Calculated properties

Crystal; Space group; System; Theory; Remark; Result
O diffusion along the coincidence interface of Mo(110) with two sheets of graphene; -; matched at 16:22 surface cells, rotated by 6.2°, graphene strained by -0.1% and -2.6%; RPBE+D4; "the same calculation in r2SCAN missed its lab check; an idealized interface; its electronic state is unsure; its dispersion energy is unsure"; "Q along [-111] (formation + migration) 1.43 eV; Q along [1-12] (formation + migration) 1.43 eV"
O_i point defect near the interface of a-Al2O3 on a-SiO2; -; 2.6 Å into the amorphous Al2O3 from interface 1, bonded to 1 Al + 1 Si at charge +1, bonded to 1 Al + 1 Si at charge -2; TASK; "one site in one model; the glass itself may hold the carrier; includes a wider rearrangement of the stack; the defect moves or rebonds away from this site; not converged with the cell's size; an unsure charge correction; its depth differs with its charge; the same calculation in HSE06 missed its lab check"; (-1/-2) charge transition level above the VBM of amorphous Al2O3 0.11 eV
bimolecular gas-phase exchange MoO2F2 + SiH2I2 → MoO2FI + SiH2FI; -; -; transition-state theory with Eckart tunneling on PW6B95-D3(BJ)//ωB97X-D3(BJ); not checked against measurements; "decadic logarithm of the reaction rate constant in cm³ per molecule per second at 100 °C in the high-pressure limit -19.8; decadic logarithm of the reaction rate constant in cm³ per molecule per second at 200 °C in the high-pressure limit -18.8; decadic logarithm of the reaction rate constant in cm³ per molecule per second at 300 °C in the high-pressure limit -18.1; decadic logarithm of the reaction rate constant in cm³ per molecule per second at 400 °C in the high-pressure limit -17.7"
gas-phase reaction Pt(NH2)2F4 + NH3 → Pt(NH2)3F3 + HF; -; -; ωB97M-V//ωB97X-D3(BJ); -; "ratio of the Eckart tunneling-corrected to the uncorrected rate constant for the highest TS at 100 °C 1.2; ratio of the Eckart tunneling-corrected to the uncorrected rate constant for the highest TS at 200 °C 1.1; ratio of the Eckart tunneling-corrected to the uncorrected rate constant for the highest TS at 300 °C 1.1; ratio of the Eckart tunneling-corrected to the uncorrected rate constant for the highest TS at 400 °C 1.1"
(11-22) twin-boundary diffusion of interstitial Cl in WC-type TaN; -; -; RPBE; "not checked against measurements; the defect's lowest form includes an antisite, and might come apart; some host atoms leave their sites in the lowest form"; segregation energy referenced to the identical defect in bulk TaN (negative values favor segregation) -8.50 eV
ordered Hf0.5Zr0.5O2; Pc; carbon on the oxygen site, on the O site with 2 Hf + 2 Zr neighbours at a mean 2.19 Å, net spin 0 μB at charge +4 and 1 μB at charge +3, in a metastable form at charge +4; HISS; "it has rearranged away from the named sites; such barriers missed their lab check, and real ones can be far lower"; non-radiative electron-capture barrier by Marcus theory, starting from charge state +4 0.53 eV
nitrogen-containing GeO2 on the (001) surface of germanium; -; "O atom (bonded to 1 P at 1.60 Å and 1 Ge at 1.75 Å with an angle of 141°; bonded to the added P; 3.5 Å into the amorphous GeO2 from the interface) at a Ge dangling bond (backed by three O) with P in place of the Ge (charge 0; 5.1 Å into the amorphous GeO2 from the interface) in a stack"; HSE06 ΔSCF; "atoms' shifts narrowly missed their lab check; one small model of the interface"; O 1s binding energy shift relative to the average inside the defect-free amorphous GeO2 -0.05 eV
amorphous In-Ga-Zn oxide (In:Ga:Zn = 1:2:1); -; "Ga atom (bonded to 4 O; 3.79 Å from the defect) at an O vacancy with one H 2.4 Å away (charge -1; as H on metal; the missing O was bonded to 3 Ga; the metals nearest to the vacant site are Ga at 1.4 Å, Zn at 2.0 Å, Ga at 2.3 Å, Zn at 3.0 Å and Ga at 3.2 Å)"; DFT-r2SCAN; "not checked against measurements; a learned potential made the glass; metals trap two of the electrons, and in HSE06 such forms are almost never as stable as charge +1; without the cell's charged background, about 0.2 eV higher per unit of positive charge; with the core hole its sign may differ"; "ΔEB(Ga 1s, initial state) with respect to the pristine-film Ga average -0.04 eV; initial-state chemical shift of the Ga 1s XPS binding energy from the same atom's defect-free value 0.11 eV"
zb-ZnO:Na,Al with Na on 4.17% and Al on 4.17% of cation sites; -; stress-free, one quasi-random Zn44Na2Al2O48 cell; r²SCAN+rVV10; -; "ECN of O 3.8; mean O bond length 1.955 Å"
C; Fd-3m; Pd on C's site, charge -1, spin 3/2, about Td symmetry, nucleus: C with 4 C at 1.52 to 1.55 Å, 3.93 Å from the atom with the most spin, mean of 12 alike; DFT-HSE06; -; "isotropic ¹³C hyperfine coupling constant 12.6 MHz; ¹³C anisotropic hyperfine parameter b (A∥ = a + 2b) 1.19 MHz; Voronoi spin population of the atom 0.029 electrons; s-orbital spin population in the atom's PAW sphere 0.005 electrons; p-orbital spin population in the atom's PAW sphere 0.016 electrons"
monoclinic ZrO2; P2_1/c; pair made of niobium on the zirconium site and a zirconium vacancy, charge -3; DFT-r2SCAN; -; "q_Bader(O) for one atom 1.3 Å from the defect center -1.10 e; q_Bader(O) for one atom 1.4 Å from the defect center -1.11 e; q_Bader(O) for one atom 2.5 Å from the defect center -1.26 e; q_Bader(O) for one atom 2.6 Å from the defect center -1.19 e; partial charge q from Bader analysis of one O atom 2.8 Å away from the defect center, the lower in signed value of 2 types there -1.36 e; Bader charge on a single O atom at 2.8 Å from the defect centre, the higher of 2 distinct values there -1.28 e"
3C-SiC; -; interstitial hydrogen atom, net spin 1 μB at charge 0 and 0 μB at charge -1, in a metastable form at charge 0; HISS; "one charge is never the lowest (negative U); such values missed their lab check"; "relaxation energy in charge state 0, from the equilibrium geometry of charge state -1 0.61 eV; S (q = 0, from the q = -1 geometry) 8.5; ħΩ (charge 0, 0/-1 configuration coordinate) 67 meV; relaxation energy in charge state -1, from the equilibrium geometry of charge state 0 0.59 eV; S (q = -1, from the q = 0 geometry) 8.2; ħΩ (charge -1, 0/-1 configuration coordinate) 68 meV"
a-InGaZnO (In:Ga:Zn = 1:4:1); -; "H atom (neighbours Ga at 1.56 Å (which has 3 O); nearest O at 2.57 and 2.72 Å) at an O vacancy holding two H (charge +2; as one H on metal and a hydroxyl; the missing O was bonded to 3 Ga; nearest metals Ga at 1.5 Å, Zn at 2.9 Å, Ga at 3.0 Å, Ga at 3.0 Å and Ga at 3.0 Å)"; LAK on r²SCAN geometries; "such values missed their lab check, which had only other elements; a learned potential made the glass; includes a lasting rearrangement of the glass"; "quadrupolar coupling C_Q(²H) 0.078 MHz; ηQ 0.04"
gas-phase dissociative ionization e⁻ + Sn(OH)(Me-amd) → Sn(Me-amd) + OH⁺ + 2 e⁻; -; Me-amd: N,N'-dimethylacetamidinato; CCSD(T)//ωB97X-D3(BJ); not checked against measurements; thermochemical threshold Eth(0 K) 16.90 eV
B4C; Cm; interstitial potassium atom, with the pure elements as reservoirs; rev-vdW-DF2 with HSE06 band edges; "a lower state may be missing; not checked against measurements"; "formation energy with the Fermi level at midgap 9.58 eV; stable charge state q at midgap EF 1 e"
reaction RuCp2* → Ru(Cp)* + (Cp)* on Al-terminated RuAl(100) precovered with 3.1 CH3CH(CH2)CH3 per nm²; -; 1.61 nm² cell; harmonic transition-state theory on RPBE//rev-vdW-DF2; "DFT didn't follow the whole path; may be too fast, as any rise to the separated fragments isn't counted"; log₁₀ of the reaction probability per gas-surface collision at 300 °C, without blocking by the layer -42.6
Si; Fd-3m; H_i at the core of the undissociated 60° dislocation, Burgers vector 1/2⟨110⟩, line along ⟨110⟩, glide plane (111), core structure: glide set, with a 5/7 ring and its core atoms paired along the line, one defect per 15.4 Å of line; DFT-r2SCAN; "this method missed its lab check; the clean dislocation would itself be charged"; Eb to the dislocation (Eb > 0 attractive), EF at midgap, q_core = 0, q_bulk = +1 0.87 eV
MgO; Fm-3m; palladium on the magnesium site, charge +1, spin 1/2, about D4h symmetry, nucleus: O with 5 Mg at 2.05 to 2.11 Å and 1 Pd at 2.21 Å, 2.21 Å from the atom with the most spin, mean of 2 alike; r²SCAN on HSE06 geometries; -; "¹⁷O nuclear quadrupole coupling e²Qq/h -2.78 MHz; Voronoi spin population of the atom 0.152 electrons"
interstitially incorporated Ru in amorphous ZnSnO3; -; charge +4, Fermi level at mid-gap, mean over cells' lowest sites; HSE06 on r²SCAN geometries; "not checked against measurements; a learned potential made the glass; charge or spin leaves the guest in some cells; an electronic state is unsure; this method may prefer other sites"; solution energy (atomic Ru reference) -6.94 eV
wurtzite GaN doped with 33.3% Lu on the cation sites; -; (0001) film at -2% biaxial strain, one quasi-random Ga32Lu16N48 cell, uniform polarization reversal through the layered hexagonal structure; HSE06 on r²SCAN+rVV10 geometries; -; calculated bandgap energy (at the transition state) 2.76 eV
α-cristobalite SiO2(101) with a single-silanol density of 4.9 nm⁻²; -; "reaction O-Sn(NMe2)3* + H2S → O-Sn(NMe2)2(SH)* + HNMe2 (co-reactant's ligand exchange; following O-H* + Sn(NMe2)4 → O-Sn(NMe2)3* + HNMe2; the grafted Sn is bonded to one O of the surface), 1.63 nm² cell"; RPBE//r²SCAN+rVV10; not checked against measurements; "reactant Ead (negative for exothermic adsorption) -0.09 eV; energy of the separated products relative to the separated reactants -0.94 eV; E(adsorbed products before desorption) − E(separated reactants) 0.01 eV; E_des of the gas-phase product -0.95 eV"
a bilayer of H-MoSTe (S-Mo-Te from the bottom) on H-MoSTe (Te-Mo-S from the bottom) in AbA BaB stacking; -; sites lettered from the bottom, anions in capitals; HSE06 on r²SCAN+rVV10 geometries; not checked against measurements; "valence band maximum at the Γ point with respect to the top-surface vacuum level -4.055 eV; contribution of layer 1 from the bottom to the valence band maximum 50 %; contribution of layer 2 from the bottom to the valence band maximum 50 %; energy of the conduction band bottom at K with the top-side vacuum level set to zero -3.227 eV; layer 1 character of the conduction-band minimum (bottom layer = 1) 50 %; layer 2 character of the conduction-band minimum (bottom layer = 1) 50 %"
β-Si3N4; -; interstitial iron atom, in its lowest form at each charge; DD-r²SCAN; not checked against measurements; "trace of the relaxation volume tensor for q = +1, EF at the VBM 1.8 Å3; defect relaxation volume in charge state +1 at EF = E_CBM 4.1 Å3"
a single Ag adatom on Cu(110) under 3% of biaxial tension; -; -; transition-state theory on RPBE with r²SCAN+rVV10's prefactor; not checked against measurements; "rate constant k_hop(25 °C) per path, second easiest direction 0.35 s⁻¹; rate constant k_hop(100 °C) per path, second easiest direction 130 s⁻¹; rate constant k_hop(250 °C) per path, second easiest direction 110000 s⁻¹; rate constant k_hop(400 °C) per path, second easiest direction 4.8e+06 s⁻¹"